Simulation summary

We ran r²SCAN on the (11-1) surface of Pt3Ge (C2/m) and found that its surface energy is 1.42 J/m2.